Relaxed structures from a DFT study of the reaction O-H* + (O)2Zr(NMe2)2* → (O)3Zr(NMe2)* + HNMe2 (later ligand exchange; following O-H* + Zr(NMe2)4 → O-Zr(NMe2)3* + HNMe2 and then O-H* + O-Zr(NMe2)3* → (O)2Zr(NMe2)2* + HNMe2; the grafted Zr is bonded to two O and one OH of the surface) on hydroxylated α-Al2O3(0001), with 15.3 bridging OH per nm²

They can include metastable forms, forms that only their symmetry keeps from distorting, and reference structures, such as a clean host or a free molecule. Many lattices were held, and may come from another functional. Learned potentials proposed many of the starting structures, and made any amorphous part.

A slab (49 Al, 6 C, 38 H, 3 N, 84 O and 1 Zr atoms), relaxed in r2SCAN+rVV10 with the first 35 atoms held:
181
Lattice="12.5758 0 0 -6.2879 10.891 0 0 0 25" pbc="T T F"
Al 0.001 0 6
Al 8.085 1.556 6
Al 3.594 3.112 6
Al -0.897 4.668 6
Al 7.187 6.224 6
Al 2.696 7.78 6
Al -1.796 9.335 6
O 11.002 0.59 6.137
O 1.299 1.069 6.137
O 3.871 1.453 6.137
O 6.511 2.146 6.137
O 9.383 2.625 6.137
O -0.621 3.009 6.137
O 2.019 3.702 6.137
O 4.892 4.181 6.137
O 7.464 4.565 6.137
O -2.472 5.258 6.137
O 0.401 5.737 6.137
O 2.972 6.121 6.137
O 5.612 6.814 6.137
O -4.091 7.293 6.137
O -1.519 7.677 6.137
O 1.121 8.369 6.137
O 3.994 8.848 6.137
O 6.565 9.233 6.137
O -3.37 9.925 6.137
O -0.498 10.404 6.137
O 2.074 10.789 6.137
Al 5.391 1.038 7.002
Al 0.899 2.594 7.002
Al 8.984 4.149 7.002
Al 4.492 5.705 7.002
Al 0.001 7.261 7.002
Al -4.491 8.817 7.002
Al 3.594 10.373 7.002
Al 2.695 0.517 7.279
Al 10.779 2.073 7.28
Al 6.291 3.63 7.277
Al 1.797 5.19 7.277
Al -2.694 6.744 7.278
Al 5.39 8.298 7.279
Al 0.9 9.854 7.278
O 4.272 0.071 8.28
O 6.786 0.56 8.276
O 9.6 0.932 8.277
O -0.215 1.623 8.282
O 2.294 2.118 8.283
O 5.106 2.488 8.28
O 7.873 3.175 8.279
O 10.386 3.667 8.28
O 0.615 4.042 8.281
O 3.378 4.731 8.273
O 5.891 5.222 8.274
O 8.704 5.596 8.276
O -1.115 6.292 8.277
O 1.396 6.785 8.273
O 4.211 7.154 8.272
O 6.974 7.843 8.276
O -3.094 8.34 8.274
O -0.287 8.715 8.274
O 2.479 9.403 8.276
O 4.991 9.893 8.275
O -4.777 10.268 8.279
Al 3.596 3.116 9.139
Al -0.899 4.67 9.148
Al 7.193 6.219 9.148
Al -1.8 9.336 9.15
Al 8.09 1.551 9.151
Al 2.699 7.784 9.159
Al 6.284 10.886 9.152
Al 5.387 1.04 9.607
Al 0.897 2.59 9.604
Al 8.987 4.144 9.61
Al 4.501 5.713 9.596
Al -0.005 7.274 9.601
Al -4.499 8.811 9.609
Al 3.589 10.362 9.613
O 0.207 5.628 10.447
O 2.971 6.338 10.422
O 5.811 6.694 10.45
O 8.359 0.125 10.458
O 11.184 0.471 10.466
O 1.102 0.959 10.467
O 3.852 1.685 10.462
O 6.697 2.036 10.461
O 9.206 2.519 10.471
O -0.6 3.224 10.49
O 2.198 3.612 10.479
O 4.702 4.077 10.464
O 7.469 4.783 10.457
O -2.276 5.131 10.465
O 8.31 7.18 10.459
O -1.523 7.906 10.455
O 1.301 8.26 10.455
O 3.797 8.733 10.46
O 6.555 9.442 10.462
O -3.191 9.813 10.46
O -0.692 10.306 10.46
Al 1.798 5.256 11.319
Al 2.678 0.512 11.374
Al 10.789 2.062 11.4
Al 6.3 3.627 11.381
Al -2.679 6.735 11.381
Al 5.372 8.265 11.41
Al 0.901 9.856 11.379
Al 8.068 1.576 11.722
Al 3.586 3.128 11.694
Al -0.892 4.673 11.72
Al 7.179 6.241 11.71
Al -1.823 9.368 11.719
Al 6.242 10.85 11.72
Al 2.649 7.782 11.755
O 5.107 2.642 12.549
O 4.214 7.318 12.51
O -0.278 8.897 12.549
O 4.037 0.011 12.612
O 6.935 0.451 12.602
H 4.793 0.625 12.647
O 9.607 1.108 12.569
O 2.363 2.07 12.579
O 7.656 3.098 12.624
O -1.986 3.544 12.628
O 6.032 5.111 12.576
H 4.012 5.251 12.588
O 8.722 5.756 12.56
O -1.287 6.209 12.588
O 1.589 6.62 12.618
H -0.534 6.829 12.576
O 6.774 7.75 12.621
O -2.939 8.221 12.6
H 7.525 8.366 12.64
O 2.254 9.324 12.622
O 5.111 9.747 12.594
O -4.769 10.446 12.555
O -0.441 1.467 12.653
H 0.417 1.906 12.706
H 8.398 3.728 12.657
O 0.692 4.329 12.669
O 3.234 4.657 12.652
H 3.033 9.907 12.652
H 1.067 3.436 12.757
H 7.326 0.155 13.429
H 6.363 4.864 13.443
H 9.773 1.344 13.482
H 2.662 1.842 13.468
H 5.309 2.826 13.467
H -1.605 3.283 13.472
H 8.881 6.008 13.47
H 4.224 7.115 13.468
H -2.577 7.958 13.451
H -0.087 9.127 13.46
H 5.389 9.431 13.457
H -4.572 10.593 13.48
Zr 1.849 5.561 14.364
H -0.807 7.579 14.495
H 4.894 4.776 15.078
N 3.629 6.45 15.121
H 0.303 2.169 15.198
H 3.844 3.019 15.202
H 2.677 1.676 15.268
N 1.841 3.641 15.303
H 5.742 6.327 15.253
H 2.688 8.319 15.354
H 4.456 8.376 15.449
H -0.243 3.834 15.521
C 4.833 5.766 15.54
C -0.564 7.423 15.544
C 2.884 2.712 15.628
C 0.558 3.112 15.72
N 0.504 6.466 15.671
C 3.566 7.776 15.715
H -0.308 8.397 16.002
H -1.484 7.075 16.05
H 4.872 5.62 16.634
H 3.033 2.598 16.717
H 0.534 2.893 16.803
H 3.526 7.74 16.816
C 0.743 6.179 17.077
H 1.565 5.467 17.198
H -0.15 5.745 17.559
H 1 7.094 17.636

A slab (49 Al, 6 C, 38 H, 3 N, 84 O and 1 Zr atoms), relaxed in r2SCAN+rVV10 with the first 35 atoms held:
181
Lattice="12.5758 0 0 -6.2879 10.891 0 0 0 25" pbc="T T F"
Al 0.001 0 6
Al 8.085 1.556 6
Al 3.594 3.112 6
Al -0.897 4.668 6
Al 7.187 6.224 6
Al 2.696 7.78 6
Al -1.796 9.335 6
O 11.002 0.59 6.137
O 1.299 1.069 6.137
O 3.871 1.453 6.137
O 6.511 2.146 6.137
O 9.383 2.625 6.137
O -0.621 3.009 6.137
O 2.019 3.702 6.137
O 4.892 4.181 6.137
O 7.464 4.565 6.137
O -2.472 5.258 6.137
O 0.401 5.737 6.137
O 2.972 6.121 6.137
O 5.612 6.814 6.137
O -4.091 7.293 6.137
O -1.519 7.677 6.137
O 1.121 8.369 6.137
O 3.994 8.848 6.137
O 6.565 9.233 6.137
O -3.37 9.925 6.137
O -0.498 10.404 6.137
O 2.074 10.789 6.137
Al 5.391 1.038 7.002
Al 0.899 2.594 7.002
Al 8.984 4.149 7.002
Al 4.492 5.705 7.002
Al 0.001 7.261 7.002
Al -4.491 8.817 7.002
Al 3.594 10.373 7.002
Al 2.695 0.517 7.279
Al 10.779 2.074 7.28
Al 6.291 3.63 7.277
Al 1.797 5.19 7.277
Al -2.694 6.743 7.278
Al 5.39 8.298 7.278
Al 0.899 9.854 7.278
O 4.271 0.072 8.281
O 6.785 0.56 8.276
O 9.599 0.932 8.276
O -0.215 1.624 8.282
O 2.295 2.118 8.284
O 5.106 2.488 8.281
O 7.873 3.176 8.279
O 10.387 3.667 8.282
O 0.616 4.042 8.284
O 3.378 4.73 8.273
O 5.891 5.222 8.274
O 8.705 5.596 8.277
O -1.114 6.29 8.278
O 1.395 6.784 8.273
O 4.212 7.154 8.27
O 6.974 7.843 8.276
O -3.095 8.34 8.273
O -0.287 8.715 8.273
O 2.479 9.403 8.275
O 4.991 9.893 8.273
O -4.777 10.268 8.278
Al 3.596 3.117 9.14
Al 7.193 6.219 9.148
Al -1.799 9.334 9.148
Al 6.283 10.886 9.149
Al 8.088 1.551 9.151
Al -0.898 4.671 9.154
Al 2.698 7.783 9.155
Al 5.386 1.039 9.607
Al 0.898 2.592 9.603
Al 8.989 4.146 9.611
Al 4.502 5.714 9.595
Al -0.005 7.274 9.605
Al -4.499 8.809 9.608
Al 3.587 10.362 9.611
O 2.972 6.34 10.415
O 5.814 6.694 10.447
O 1.305 8.263 10.45
O 8.358 0.125 10.459
O 11.183 0.47 10.459
O 1.104 0.961 10.467
O 3.851 1.686 10.468
O 6.695 2.035 10.462
O 9.205 2.519 10.47
O -0.596 3.228 10.495
O 2.194 3.611 10.486
O 4.701 4.077 10.463
O 7.469 4.782 10.457
O -2.274 5.132 10.469
O 0.208 5.628 10.456
O 8.31 7.18 10.46
O -1.528 7.903 10.45
O 3.799 8.735 10.458
O 6.554 9.442 10.46
O -3.194 9.812 10.46
O -0.695 10.305 10.458
Al 1.805 5.262 11.325
Al 2.68 0.51 11.371
Al 10.787 2.064 11.393
Al 6.298 3.627 11.381
Al -2.679 6.735 11.385
Al 5.373 8.264 11.409
Al 0.897 9.852 11.382
Al 8.066 1.574 11.722
Al 3.586 3.134 11.698
Al -0.887 4.683 11.733
Al 7.178 6.24 11.711
Al 2.659 7.786 11.746
Al -1.828 9.364 11.716
Al 6.239 10.844 11.713
O 4.218 7.328 12.507
O -0.285 8.888 12.532
O 4.036 0.012 12.611
O 6.928 0.45 12.598
H 4.797 0.62 12.643
O 9.609 1.109 12.57
O -0.433 1.476 12.624
H 0.43 1.91 12.603
O 2.365 2.078 12.598
O 5.103 2.648 12.558
O 7.656 3.097 12.623
O -1.988 3.546 12.624
O 3.219 4.663 12.646
O 6.026 5.111 12.572
H 4.004 5.248 12.596
O 8.717 5.755 12.561
O -1.3 6.208 12.609
O 1.591 6.631 12.601
H -0.553 6.834 12.647
O 6.775 7.75 12.621
O -2.936 8.219 12.609
H 7.532 8.36 12.642
O 2.256 9.325 12.623
O 5.111 9.751 12.595
H 3.032 9.913 12.649
O -4.77 10.45 12.55
H 8.395 3.729 12.655
O 0.699 4.338 12.7
H 1.077 3.444 12.756
H 7.294 0.153 13.436
H 6.348 4.864 13.443
H -2.54 7.94 13.44
H 9.765 1.359 13.481
H 2.671 1.828 13.478
H 5.299 2.86 13.471
H -1.628 3.299 13.48
H 8.882 6.01 13.47
H 4.247 7.058 13.454
H -0.114 9.053 13.46
H 5.384 9.424 13.456
H -4.577 10.583 13.479
Zr 1.822 5.64 14.378
H 0.354 2.414 14.521
H 1.151 8.629 14.832
H 4.618 4.515 15.085
N 3.717 6.415 15.064
H 5.759 5.882 15.241
H 3.201 8.448 15.252
H -0.591 8.577 15.259
C 0.87 2.6 15.46
N 1.536 3.873 15.475
C 4.755 5.513 15.52
N 0.466 6.756 15.5
C 0.418 8.197 15.524
H 1.565 1.754 15.635
H 4.902 8.09 15.58
C 3.871 7.71 15.703
H -1.589 6.506 15.918
H 0.116 2.531 16.266
H -0.558 5.12 16.322
C -0.599 6.211 16.312
H 0.632 8.603 16.528
H 4.759 5.392 16.618
C 2.045 4.134 16.814
H 3.669 7.68 16.788
H 2.467 5.144 16.894
H 2.836 3.423 17.107
H -0.551 6.571 17.355
H 1.243 4.062 17.568

A slab (49 Al, 6 C, 38 H, 3 N, 84 O and 1 Zr atoms), relaxed in r2SCAN+rVV10 with the first 35 atoms held:
181
Lattice="12.5758 0 0 -6.2879 10.891 0 0 0 25" pbc="T T F"
Al 0.001 0 6
Al 8.085 1.556 6
Al 3.594 3.112 6
Al -0.897 4.668 6
Al 7.187 6.224 6
Al 2.696 7.78 6
Al -1.796 9.335 6
O 11.002 0.59 6.137
O 1.299 1.069 6.137
O 3.871 1.453 6.137
O 6.511 2.146 6.137
O 9.383 2.625 6.137
O -0.621 3.009 6.137
O 2.019 3.702 6.137
O 4.892 4.181 6.137
O 7.464 4.565 6.137
O -2.472 5.258 6.137
O 0.401 5.737 6.137
O 2.972 6.121 6.137
O 5.612 6.814 6.137
O -4.091 7.293 6.137
O -1.519 7.677 6.137
O 1.121 8.369 6.137
O 3.994 8.848 6.137
O 6.565 9.233 6.137
O -3.37 9.925 6.137
O -0.498 10.404 6.137
O 2.074 10.789 6.137
Al 5.391 1.038 7.002
Al 0.899 2.594 7.002
Al 8.984 4.149 7.002
Al 4.492 5.705 7.002
Al 0.001 7.261 7.002
Al -4.491 8.817 7.002
Al 3.594 10.373 7.002
Al 2.695 0.517 7.279
Al 10.779 2.073 7.28
Al 6.291 3.63 7.277
Al 1.797 5.19 7.276
Al -2.695 6.744 7.277
Al 5.39 8.298 7.279
Al 0.899 9.854 7.279
O 4.272 0.071 8.282
O 6.785 0.56 8.276
O 9.6 0.932 8.277
O -0.215 1.623 8.283
O 2.293 2.118 8.283
O 5.106 2.488 8.279
O 7.873 3.176 8.279
O 10.386 3.666 8.279
O 0.615 4.041 8.28
O 3.379 4.731 8.273
O 5.892 5.223 8.275
O 8.704 5.596 8.277
O -1.115 6.291 8.276
O 1.396 6.785 8.272
O 4.212 7.154 8.271
O 6.973 7.844 8.278
O -3.095 8.34 8.273
O -0.287 8.715 8.273
O 2.479 9.403 8.276
O 4.991 9.893 8.276
O -4.777 10.268 8.28
Al 3.595 3.116 9.138
Al -0.899 4.669 9.145
Al 8.088 1.55 9.151
Al 7.193 6.22 9.15
Al 2.699 7.784 9.157
Al -1.8 9.335 9.15
Al 6.284 10.887 9.153
Al 5.386 1.04 9.609
Al 0.898 2.59 9.604
Al 8.987 4.143 9.61
Al 4.502 5.713 9.595
Al -0.006 7.273 9.6
Al -4.499 8.812 9.609
Al 3.588 10.363 9.614
O 0.211 5.623 10.441
O 2.974 6.341 10.42
O -1.526 7.909 10.449
O 8.358 0.125 10.456
O 11.184 0.471 10.469
O 1.101 0.961 10.471
O 3.848 1.686 10.46
O 6.698 2.036 10.458
O 9.206 2.518 10.471
O -0.6 3.222 10.49
O 2.197 3.615 10.479
O 4.703 4.079 10.462
O 7.469 4.784 10.461
O -2.277 5.13 10.462
O 5.81 6.692 10.455
O 8.309 7.181 10.46
O 1.3 8.259 10.452
O 3.799 8.733 10.46
O 6.555 9.444 10.463
O -3.193 9.814 10.463
O -0.693 10.305 10.465
Al 1.799 5.261 11.322
Al 2.678 0.514 11.377
Al 10.787 2.063 11.401
Al 6.299 3.627 11.383
Al -2.678 6.737 11.376
Al 5.372 8.266 11.408
Al 0.899 9.853 11.381
Al 8.066 1.574 11.721
Al 3.587 3.136 11.693
Al -0.887 4.673 11.713
Al 7.178 6.238 11.716
Al -1.825 9.367 11.722
Al 6.241 10.853 11.721
Al 2.645 7.775 11.751
O 5.111 2.639 12.53
O 4.214 7.306 12.514
O 4.037 0.014 12.611
O 6.931 0.449 12.6
H 4.794 0.626 12.64
O 9.605 1.107 12.568
O 2.359 2.08 12.58
O 7.658 3.096 12.625
O -1.987 3.55 12.625
O 3.229 4.671 12.641
O 6.037 5.108 12.594
H 3.994 5.285 12.579
O 8.724 5.762 12.567
O -1.276 6.221 12.557
O 1.589 6.613 12.614
H -0.525 6.843 12.587
O 6.774 7.752 12.621
O -2.932 8.218 12.609
H 7.528 8.366 12.64
O -0.282 8.886 12.554
O 2.255 9.325 12.606
O 5.115 9.743 12.6
H 3.031 9.912 12.64
O -4.769 10.45 12.558
O -0.451 1.464 12.664
H 0.404 1.904 12.74
H 1.075 3.416 12.712
H 8.403 3.722 12.66
O 0.688 4.31 12.679
H 7.312 0.153 13.432
H 6.391 4.838 13.447
H -2.533 7.939 13.44
H 9.775 1.332 13.483
H 2.65 1.882 13.479
H 5.3 2.783 13.457
H -1.613 3.284 13.47
H 8.857 6.05 13.472
H 4.212 7.209 13.483
H -0.091 9.064 13.476
H 5.426 9.431 13.454
H -4.568 10.597 13.482
Zr 1.843 5.528 14.376
H -1.573 5.51 14.574
H 4.33 3.628 14.922
H 3.621 1.998 15.048
H 2.006 8.31 14.968
H 3.677 8.841 15.1
N 3.384 6.728 15.197
N 2.273 3.65 15.295
H 1.196 1.819 15.419
C 3.565 3.04 15.44
C 2.955 8.09 15.469
C -1.223 5.689 15.59
N 0.206 5.882 15.615
H 5.44 7.098 15.573
H 4.934 5.407 15.72
H 0.276 3.28 15.831
C 1.263 2.815 15.905
C 4.615 6.436 15.897
H -1.76 6.572 15.986
H -1.526 4.84 16.233
H 3.874 2.962 16.498
H 2.823 8.266 16.55
H 1.467 2.621 16.973
C 0.645 6.062 16.992
H 4.51 6.567 16.988
H 1.736 6.138 17.058
H 0.218 6.975 17.438
H 0.337 5.212 17.624

A slab (49 Al, 6 C, 38 H, 3 N, 84 O and 1 Zr atoms), relaxed in r2SCAN+rVV10 with the first 35 atoms held:
181
Lattice="12.5758 0 0 -6.2879 10.891 0 0 0 25" pbc="T T F"
Al 0.001 0 6
Al 8.085 1.556 6
Al 3.594 3.112 6
Al -0.897 4.668 6
Al 7.187 6.224 6
Al 2.696 7.78 6
Al -1.796 9.335 6
O 11.002 0.59 6.137
O 1.299 1.069 6.137
O 3.871 1.453 6.137
O 6.511 2.146 6.137
O 9.383 2.625 6.137
O -0.621 3.009 6.137
O 2.019 3.702 6.137
O 4.892 4.181 6.137
O 7.464 4.565 6.137
O -2.472 5.258 6.137
O 0.401 5.737 6.137
O 2.972 6.121 6.137
O 5.612 6.814 6.137
O -4.091 7.293 6.137
O -1.519 7.677 6.137
O 1.121 8.369 6.137
O 3.994 8.848 6.137
O 6.565 9.233 6.137
O -3.37 9.925 6.137
O -0.498 10.404 6.137
O 2.074 10.788 6.137
Al 5.39 1.038 7.002
Al 0.899 2.594 7.002
Al 8.984 4.149 7.002
Al 4.492 5.705 7.002
Al 0.001 7.261 7.002
Al -4.49 8.817 7.002
Al 3.594 10.373 7.002
Al 2.695 0.517 7.279
Al 10.779 2.074 7.28
Al 6.291 3.631 7.277
Al 1.797 5.191 7.278
Al -2.694 6.743 7.279
Al 5.39 8.298 7.279
Al 0.899 9.854 7.278
O 4.271 0.072 8.281
O 6.785 0.56 8.276
O 9.599 0.932 8.277
O -0.215 1.625 8.283
O 2.295 2.118 8.284
O 5.106 2.488 8.281
O 7.873 3.176 8.279
O 10.387 3.667 8.283
O 0.616 4.043 8.284
O 3.378 4.73 8.274
O 5.891 5.222 8.274
O 8.705 5.596 8.277
O -1.114 6.29 8.279
O 1.395 6.784 8.274
O 4.211 7.155 8.27
O 6.974 7.844 8.276
O -3.095 8.34 8.273
O -0.287 8.715 8.273
O 2.479 9.403 8.275
O 4.991 9.893 8.273
O -4.777 10.268 8.279
Al 3.596 3.117 9.141
Al 7.193 6.219 9.148
Al -1.799 9.334 9.149
Al 6.283 10.886 9.149
Al 8.088 1.551 9.152
Al -0.898 4.671 9.155
Al 2.698 7.783 9.156
Al 5.386 1.039 9.607
Al 0.898 2.592 9.603
Al 8.989 4.145 9.611
Al 4.502 5.714 9.596
Al -0.005 7.274 9.605
Al -4.499 8.809 9.608
Al 3.587 10.363 9.612
O 2.973 6.339 10.417
O 5.814 6.694 10.447
O 8.358 0.125 10.46
O 11.183 0.47 10.46
O 1.104 0.961 10.468
O 3.852 1.686 10.468
O 6.695 2.035 10.463
O 9.205 2.518 10.471
O -0.596 3.228 10.496
O 2.195 3.611 10.486
O 4.701 4.076 10.463
O 7.469 4.782 10.457
O -2.274 5.132 10.47
O 0.208 5.629 10.457
O 8.31 7.18 10.46
O -1.527 7.904 10.451
O 1.305 8.263 10.452
O 3.799 8.735 10.458
O 6.555 9.442 10.46
O -3.194 9.812 10.46
O -0.695 10.304 10.459
Al 1.806 5.262 11.327
Al 2.68 0.51 11.371
Al 10.788 2.064 11.394
Al 6.299 3.626 11.382
Al -2.679 6.735 11.385
Al 5.373 8.264 11.41
Al 0.897 9.852 11.382
Al 8.067 1.573 11.723
Al 3.587 3.134 11.698
Al -0.887 4.683 11.734
Al 7.178 6.24 11.71
Al 2.659 7.786 11.748
Al -1.828 9.364 11.716
Al 6.239 10.844 11.714
O 4.219 7.328 12.507
O -0.285 8.888 12.533
O 4.036 0.012 12.612
O 6.929 0.45 12.599
H 4.797 0.62 12.642
O 9.609 1.109 12.571
O -0.433 1.476 12.626
H 0.43 1.909 12.606
O 2.367 2.078 12.599
O 5.104 2.648 12.559
O 7.656 3.097 12.624
O -1.988 3.546 12.625
O 3.222 4.664 12.645
O 6.026 5.111 12.571
H 4.007 5.25 12.591
O 8.717 5.755 12.561
O -1.3 6.208 12.61
O 1.593 6.63 12.605
H -0.553 6.834 12.647
O 6.776 7.75 12.621
O -2.936 8.219 12.609
H 7.532 8.36 12.641
O 2.256 9.325 12.624
O 5.112 9.751 12.595
H 3.032 9.913 12.649
O -4.769 10.451 12.551
H 8.395 3.729 12.655
O 0.7 4.337 12.7
H 1.078 3.443 12.754
H 7.298 0.152 13.435
H 6.344 4.867 13.444
H -2.538 7.938 13.439
H 9.765 1.358 13.482
H 2.673 1.827 13.477
H 5.299 2.856 13.473
H -1.629 3.298 13.482
H 8.879 6.011 13.47
H 4.247 7.059 13.456
H -0.116 9.056 13.46
H 5.386 9.422 13.456
H -4.578 10.586 13.479
Zr 1.835 5.635 14.379
H 0.354 2.42 14.528
H 1.146 8.614 14.813
H 4.65 4.529 15.065
N 3.731 6.42 15.059
H 5.779 5.904 15.23
H 3.195 8.446 15.272
H -0.589 8.553 15.261
C 0.895 2.592 15.457
N 1.561 3.864 15.472
C 4.779 5.525 15.507
N 0.487 6.746 15.515
C 0.425 8.186 15.52
H 1.594 1.743 15.604
H 4.902 8.103 15.584
C 3.876 7.711 15.71
H -1.553 6.496 16.002
H 0.162 2.512 16.281
H -0.508 5.112 16.379
C -0.551 6.203 16.365
H 0.649 8.607 16.516
H 4.785 5.395 16.603
C 2.096 4.113 16.804
H 3.682 7.666 16.796
H 2.514 5.125 16.886
H 2.895 3.403 17.072
H -0.47 6.569 17.403
H 1.309 4.029 17.572

A slab (49 Al, 4 C, 31 H, 2 N, 84 O and 1 Zr atoms), relaxed in r2SCAN+rVV10 with the first 35 atoms held:
171
Lattice="12.5758 0 0 -6.2879 10.891 0 0 0 25" pbc="T T F"
Al 0.001 0 6
Al 8.085 1.556 6
Al 3.594 3.112 6
Al -0.897 4.668 6
Al 7.187 6.224 6
Al 2.696 7.78 6
Al -1.796 9.335 6
O 11.002 0.59 6.137
O 1.299 1.069 6.137
O 3.871 1.453 6.137
O 6.511 2.146 6.137
O 9.383 2.625 6.137
O -0.621 3.009 6.137
O 2.019 3.702 6.137
O 4.892 4.181 6.137
O 7.464 4.565 6.137
O -2.472 5.258 6.137
O 0.401 5.737 6.137
O 2.972 6.121 6.137
O 5.612 6.814 6.137
O -4.091 7.293 6.137
O -1.519 7.677 6.137
O 1.121 8.369 6.137
O 3.994 8.848 6.137
O 6.565 9.233 6.137
O -3.37 9.925 6.137
O -0.498 10.404 6.137
O 2.074 10.788 6.137
Al 5.39 1.038 7.002
Al 0.899 2.594 7.002
Al 8.984 4.149 7.002
Al 4.492 5.705 7.002
Al 0.001 7.261 7.002
Al -4.49 8.817 7.002
Al 3.594 10.373 7.002
Al 2.696 0.519 7.279
Al 10.779 2.075 7.279
Al 6.289 3.631 7.278
Al 1.797 5.189 7.279
Al -2.694 6.742 7.278
Al 5.39 8.298 7.278
Al 0.899 9.854 7.279
O 4.275 0.068 8.281
O 6.786 0.558 8.277
O 9.599 0.932 8.278
O -0.215 1.626 8.28
O 2.295 2.118 8.28
O 5.105 2.486 8.278
O 7.87 3.175 8.279
O 10.382 3.669 8.278
O 0.614 4.045 8.281
O 3.376 4.734 8.277
O 5.89 5.225 8.273
O 8.7 5.596 8.275
O -1.115 6.291 8.279
O 1.396 6.782 8.276
O 4.21 7.156 8.273
O 6.973 7.845 8.278
O -3.094 8.337 8.275
O -0.285 8.711 8.277
O 2.482 9.403 8.276
O 4.994 9.896 8.273
O -4.773 10.268 8.275
Al 0.004 0.001 9.144
Al 3.593 3.115 9.147
Al -0.896 4.672 9.147
Al 7.19 6.219 9.148
Al 2.695 7.778 9.148
Al -1.797 9.332 9.148
Al 8.085 1.551 9.153
Al 5.385 1.036 9.608
Al 0.895 2.603 9.61
Al 8.977 4.143 9.606
Al 4.493 5.707 9.603
Al -0.002 7.266 9.617
Al -4.49 8.81 9.604
Al 3.591 10.372 9.604
O 2.98 6.354 10.447
O 8.36 0.121 10.457
O 11.188 0.474 10.462
O 1.108 0.966 10.464
O 3.859 1.681 10.466
O 6.692 2.028 10.465
O 9.197 2.515 10.468
O -0.624 3.229 10.473
O 2.19 3.603 10.479
O 4.707 4.071 10.452
O 7.457 4.78 10.456
O -2.292 5.143 10.457
O 0.204 5.638 10.476
O 5.804 6.697 10.455
O 8.299 7.178 10.459
O -1.53 7.898 10.465
O 1.313 8.27 10.451
O 3.821 8.746 10.454
O 6.569 9.455 10.454
O -3.186 9.816 10.455
O -0.688 10.296 10.464
Al 2.691 0.515 11.374
Al 10.781 2.06 11.389
Al 6.288 3.621 11.383
Al 1.819 5.237 11.404
Al -2.699 6.733 11.396
Al 5.406 8.291 11.38
Al 0.903 9.846 11.38
Al 8.06 1.563 11.724
Al 3.577 3.143 11.703
Al -0.957 4.676 11.703
Al 7.154 6.233 11.714
Al 2.716 7.819 11.716
Al -1.816 9.353 11.712
Al 6.259 10.885 11.708
O 4.256 7.317 12.535
O 6.926 0.428 12.595
O 9.607 1.085 12.564
O -0.414 1.515 12.631
H 0.423 2.003 12.609
O 2.396 2.044 12.612
O 5.1 2.646 12.564
O 7.656 3.085 12.625
O 10.539 3.524 12.61
H 8.408 3.703 12.641
O 0.588 4.452 12.646
O 3.17 4.64 12.608
O 6.036 5.097 12.603
O 8.685 5.752 12.555
O -1.382 6.181 12.646
O 1.659 6.712 12.619
O 6.779 7.764 12.614
O -2.98 8.237 12.575
H 7.548 8.36 12.616
O -0.281 8.864 12.58
O 2.281 9.333 12.61
O 5.146 9.765 12.601
H 3.016 9.971 12.646
O -4.766 10.448 12.555
O -2.234 10.883 12.616
H 4.812 0.604 12.653
H 3.887 5.291 12.689
H 0.956 3.73 13.159
H 7.266 0.131 13.444
H 2.784 1.757 13.444
H 6.439 4.817 13.429
H 5.537 9.472 13.429
H 9.763 1.338 13.475
H 5.255 2.939 13.464
H -1.651 3.291 13.459
H 8.886 5.937 13.472
H 4.395 7.511 13.463
H -2.743 8.024 13.479
H -0.137 9.138 13.533
H -4.595 10.666 13.471
Zr 0.123 6.743 13.795
H 1.988 4.379 14.881
N -0.054 8.458 15.125
H -2.05 9.121 15.162
N 0.232 5.406 15.402
H 1.988 8.021 15.397
H 0.708 3.336 15.563
C 1.179 4.339 15.618
C -1.165 9.078 15.809
C 1.159 8.523 15.916
H 1.485 9.564 16.086
H -0.94 10.12 16.093
H -1.476 6.268 16.271
C -0.749 5.468 16.457
H 1.644 4.406 16.618
H -1.319 4.525 16.55
H -1.45 8.553 16.739
H 1.05 8.039 16.903
H -0.299 5.665 17.447
